Calculations on LaI3 (Cmcm) with r2SCAN+rVV10 shifted to the HSE06 gap yield an E_onset (direct absorption, α = 1/μm) of 3.26 eV, a calculated absorption threshold measured from the band-gap energy of 0.61 eV, an E_onset (direct absorption, α = 10/μm) of 3.66 eV, a direct-transition absorption coefficient α(589 nm) of 0.00 per μm and an ideal solar cell efficiency η (thickness L = 0.5 μm, direct absorption) of 2.5 %. Calculations on C11H16BrClNOPt (P-1) with r2SCAN+rVV10 shifted to the HSE06 gap yield an E_onset (direct absorption, α = 1/μm) of 3.70 eV, a calculated absorption threshold measured from the band-gap energy of 0.16 eV, an E_onset (direct absorption, α = 10/μm) of 4.28 eV, a direct-transition absorption coefficient α(589 nm) of 0.00 per μm and an ideal solar cell efficiency η (thickness L = 0.5 μm, direct absorption) of 0.7 %. With r2SCAN shifted to the HSE06 gap, we obtain for the cesium sodium technetium oxide CsNaTc2O8 (R-3m) an E_onset (direct absorption, α = 1/μm) of 5.00 eV, a calculated absorption threshold measured from the band-gap energy of 0.03 eV, an E_onset (direct absorption, α = 10/μm) of 5.03 eV, a direct-transition absorption coefficient α(589 nm) of 0.00 per μm and an ideal solar cell efficiency η (thickness L = 0.5 μm, direct absorption) of 0.0 %. With r2SCAN+rVV10 shifted to the HSE06 gap, we obtain for C8H8Cl2N4Zn (Ccce) an E_onset (direct absorption, α = 1/μm) of 3.78 eV, a calculated absorption threshold measured from the band-gap energy of 0.19 eV, an E_onset (direct absorption, α = 10/μm) of 5.12 eV, a direct-transition absorption coefficient α(589 nm) of 0.00 per μm and an ideal solar cell efficiency η (thickness L = 0.5 μm, direct absorption) of 0.3 %. Calculations on the barium lead chloride BaPb4Cl10 (R-3m) with r2SCAN shifted to the HSE06 gap + spin-orbit coupling yield an E_onset (direct absorption, α = 1/μm) of 4.29 eV, a calculated absorption threshold measured from the band-gap energy of 0.61 eV, an E_onset (direct absorption, α = 10/μm) of 4.47 eV, a direct-transition absorption coefficient α(589 nm) of 0.00 per μm and an ideal solar cell efficiency η (thickness L = 0.5 μm, direct absorption) of 0.0 %. Calculations on AgGaO(SO4) (C2/c) with r2SCAN shifted to the HSE06 gap yield an E_onset (direct absorption, α = 1/μm) of 4.91 eV, a calculated absorption threshold measured from the band-gap energy of 0.98 eV, an E_onset (direct absorption, α = 10/μm) of 6.74 eV, a direct-transition absorption coefficient α(589 nm) of 0.00 per μm and an ideal solar cell efficiency η (thickness L = 0.5 μm, direct absorption) of 0.0 %. With r2SCAN+rVV10 shifted to the HSE06 gap, we obtain for LiC5H3O4N2·H2O (P1) an E_onset (direct absorption, α = 1/μm) of 4.16 eV, a calculated absorption threshold measured from the band-gap energy of 0.05 eV, an E_onset (direct absorption, α = 10/μm) of 4.16 eV, a direct-transition absorption coefficient α(589 nm) of 0.00 per μm and an ideal solar cell efficiency η (thickness L = 0.5 μm, direct absorption) of 0.0 %. Calculations on the rubidium cadmium fluoride RbCdF3 (R-3c) with r2SCAN shifted to the HSE06 gap yield an E_onset (direct absorption, α = 1/μm) of 6.87 eV, a calculated absorption threshold measured from the band-gap energy of 1.59 eV, an E_onset (direct absorption, α = 10/μm) of 7.26 eV, a direct-transition absorption coefficient α(589 nm) of 0.00 per μm and an ideal solar cell efficiency η (thickness L = 0.5 μm, direct absorption) of 0.0 %. With r2SCAN shifted to the HSE06 gap, we obtain for the potassium calcium hydride KCaH3 (Pnma) an E_onset (direct absorption, α = 1/μm) of 4.59 eV, a calculated absorption threshold measured from the band-gap energy of 0.07 eV, an E_onset (direct absorption, α = 10/μm) of 4.71 eV, a direct-transition absorption coefficient α(589 nm) of 0.00 per μm and an ideal solar cell efficiency η (thickness L = 0.5 μm, direct absorption) of 0.0 %. Calculations on the potassium lanthanum zinc sulfide KLaZnS3 (Pnma) with r2SCAN shifted to the HSE06 gap yield an E_onset (direct absorption, α = 1/μm) of 3.48 eV, a calculated absorption threshold measured from the band-gap energy of 0.13 eV, an E_onset (direct absorption, α = 10/μm) of 3.81 eV, a direct-transition absorption coefficient α(589 nm) of 0.00 per μm and an ideal solar cell efficiency η (thickness L = 0.5 μm, direct absorption) of 1.3 %. Calculations on the sodium lithium cobalt chloride NaLiCoCl4 (C2) with r2SCAN+U+rVV10 shifted to the HSE06 gap yield an E_onset (direct absorption, α = 1/μm) of 4.66 eV, a calculated absorption threshold measured from the band-gap energy of 0.16 eV, an E_onset (direct absorption, α = 10/μm) of 5.43 eV, a direct-transition absorption coefficient α(589 nm) of 0.00 per μm and an ideal solar cell efficiency η (thickness L = 0.5 μm, direct absorption) of 0.0 %. With r2SCAN+U shifted to the HSE06 gap, we obtain for graftonite Fe3(PO4)2 (P21/c) an E_onset (direct absorption, α = 1/μm) of 4.29 eV, a calculated absorption threshold measured from the band-gap energy of 0.50 eV, an E_onset (direct absorption, α = 10/μm) of 5.91 eV, a direct-transition absorption coefficient α(589 nm) of 0.00 per μm and an ideal solar cell efficiency η (thickness L = 0.5 μm, direct absorption) of 0.0 %. Calculations on the lead cobalt chloride PbCo2Cl6 (C2/m) with r2SCAN+U+rVV10 shifted to the HSE06 gap yield an E_onset (direct absorption, α = 1/μm) of 4.00 eV, a calculated absorption threshold measured from the band-gap energy of 0.10 eV, an E_onset (direct absorption, α = 10/μm) of 4.31 eV, a direct-transition absorption coefficient α(589 nm) of 0.00 per μm and an ideal solar cell efficiency η (thickness L = 0.5 μm, direct absorption) of 0.0 %. With r2SCAN shifted to the HSE06 gap, we obtain for GeO2 (Ima2) an E_onset (direct absorption, α = 1/μm) of 6.20 eV, a calculated absorption threshold measured from the band-gap energy of 0.55 eV, an E_onset (direct absorption, α = 10/μm) of 6.53 eV, a direct-transition absorption coefficient α(589 nm) of 0.00 per μm and an ideal solar cell efficiency η (thickness L = 0.5 μm, direct absorption) of 0.0 %. Calculations on the potassium praseodymium samarium oxide K3Pr2SmO6 (C2/m) with r2SCAN shifted to the HSE06 gap (remark: 4f levels left out) yield an E_onset (direct absorption, α = 1/μm) of 5.21 eV, a calculated absorption threshold measured from the band-gap energy of 0.08 eV, an E_onset (direct absorption, α = 10/μm) of 5.44 eV, a direct-transition absorption coefficient α(589 nm) of 0.00 per μm and an ideal solar cell efficiency η (thickness L = 0.5 μm, direct absorption) of 0.0 %. With r2SCAN+U+rVV10 shifted to the HSE06 gap, we obtain for RbCaCrCl6 (P-31c) an E_onset (direct absorption, α = 1/μm) of 4.36 eV, a calculated absorption threshold measured from the band-gap energy of 0.02 eV, an E_onset (direct absorption, α = 10/μm) of 5.05 eV, a direct-transition absorption coefficient α(589 nm) of 0.00 per μm and an ideal solar cell efficiency η (thickness L = 0.5 μm, direct absorption) of 0.0 %. Calculations on the lead vanadium iodide PbVI4 (C2/m) with r2SCAN+U+rVV10 shifted to the HSE06 gap yield an E_onset (direct absorption, α = 1/μm) of 3.15 eV, a calculated absorption threshold measured from the band-gap energy of 0.24 eV, an E_onset (direct absorption, α = 10/μm) of 3.84 eV, a direct-transition absorption coefficient α(589 nm) of 0.00 per μm and an ideal solar cell efficiency η (thickness L = 0.5 μm, direct absorption) of 3.6 %. Calculations on PbZr(PO4)2 (C2/m) with r2SCAN shifted to the HSE06 gap + spin-orbit coupling yield an E_onset (direct absorption, α = 1/μm) of 5.50 eV, a calculated absorption threshold measured from the band-gap energy of 0.12 eV, an E_onset (direct absorption, α = 10/μm) of 5.56 eV, a direct-transition absorption coefficient α(589 nm) of 0.00 per μm and an ideal solar cell efficiency η (thickness L = 0.5 μm, direct absorption) of 0.0 %. Calculations on KLiICl (P3m1) with r2SCAN shifted to the HSE06 gap + spin-orbit coupling yield an E_onset (direct absorption, α = 1/μm) of 5.33 eV, a calculated absorption threshold measured from the band-gap energy of 0.07 eV, an E_onset (direct absorption, α = 10/μm) of 6.22 eV, a direct-transition absorption coefficient α(589 nm) of 0.00 per μm and an ideal solar cell efficiency η (thickness L = 0.5 μm, direct absorption) of 0.0 %. With r2SCAN shifted to the HSE06 gap, we obtain for Na2H2Se (C2/c) an E_onset (direct absorption, α = 1/μm) of 4.34 eV, a calculated absorption threshold measured from the band-gap energy of 0.13 eV, an E_onset (direct absorption, α = 10/μm) of 4.46 eV, a direct-transition absorption coefficient α(589 nm) of 0.00 per μm and an ideal solar cell efficiency η (thickness L = 0.5 μm, direct absorption) of 0.0 %. Calculations on Li4Ca2MgSi2N6 (C2/m) with r2SCAN shifted to the HSE06 gap yield an E_onset (direct absorption, α = 1/μm) of 4.93 eV, a calculated absorption threshold measured from the band-gap energy of 0.34 eV, an E_onset (direct absorption, α = 10/μm) of 5.23 eV, a direct-transition absorption coefficient α(589 nm) of 0.00 per μm and an ideal solar cell efficiency η (thickness L = 0.5 μm, direct absorption) of 0.0 %. Calculations on the calcium platinum oxide Ca2PtO4 (Pbam) with r2SCAN shifted to the HSE06 gap yield an E_onset (direct absorption, α = 1/μm) of 3.20 eV, a calculated absorption threshold measured from the band-gap energy of 0.39 eV, an E_onset (direct absorption, α = 10/μm) of 4.91 eV, a direct-transition absorption coefficient α(589 nm) of 0.00 per μm and an ideal solar cell efficiency η (thickness L = 0.5 μm, direct absorption) of 2.3 %. Calculations on the rubidium thulium oxide RbTmO2 (R-3m) with r2SCAN shifted to the HSE06 gap (remark: 4f levels left out) yield an E_onset (direct absorption, α = 1/μm) of 5.39 eV, a calculated absorption threshold measured from the band-gap energy of 0.23 eV, an E_onset (direct absorption, α = 10/μm) of 5.68 eV, a direct-transition absorption coefficient α(589 nm) of 0.00 per μm and an ideal solar cell efficiency η (thickness L = 0.5 μm, direct absorption) of 0.0 %. With r2SCAN+rVV10 shifted to the HSE06 gap, we obtain for Cs2SiSe4 (C2/m) an E_onset (direct absorption, α = 1/μm) of 3.17 eV, a calculated absorption threshold measured from the band-gap energy of 0.29 eV, an E_onset (direct absorption, α = 10/μm) of 3.36 eV, a direct-transition absorption coefficient α(589 nm) of 0.00 per μm and an ideal solar cell efficiency η (thickness L = 0.5 μm, direct absorption) of 3.5 %.